{"compound": "CsVF3", "space_group": "R-3m", "method": "r2SCAN", "calculated direct band gap [eV]": 2.89}
{"compound": "FrFeF3", "space_group": "C2/c", "method": "r2SCAN+U", "average volume per atom [Å^3/atom]": 19.3}
{"compound": "tetragonal Gd₃Pd₄Au₂In₃", "space_group": "I4/mmm, #139", "method": "r2SCAN", "density [g/cm3]": 11.19, "energy relative to the most stable decomposition products [meV atom⁻¹]": 24, "cohesive energy E_c [eV/atom]": 4.33, "density of states at the Fermi level [per eV per atom]": 0.50}
{"compound": "hexagonal BaGaGe", "space_group": "P6̄m2, #187", "method": "r2SCAN", "density [g/cm3]": 5.59, "energy relative to the most stable decomposition products [meV atom⁻¹]": 9, "cohesive energy E_c [eV/atom]": 3.56, "density of states at the Fermi level [per eV per atom]": 0.42}
{"compound": "hexagonal YHF₂", "space_group": "P6₃/mmc, #194", "method": "rev-vdW-DF2", "net magnetic moment μ [Bohr magnetons per atom]": 0.00}
{"compound": "beta-V2O5", "space_group": "P21/m", "method": "r2SCAN+U", "density [g/cm3]": 3.71, "experiment": "V2O5 (Pmmn): density = 3.4 g/cm³ (given as relative density)"}
{"compound": "orthorhombic-I ZrO₂", "space_group": "Pbca, #61", "method": "r2SCAN+rVV10", "density [g/cm3]": 6.08, "energy relative to the most stable decomposition products [meV atom⁻¹]": 7, "cohesive energy E_c [eV/atom]": 7.69, "experiment": "ZrO2 (phase not stated): density = 5.76 g/cm³, cohesive energy = 7.7 eV per atom (heat of atomization, solid oxide)"}
{"compound": "trigonal Ba₂Sr₂Ta₂O₉", "space_group": "P3̄m1, #164", "method": "HSE06", "average volume per atom [Å^3/atom]": 15.3}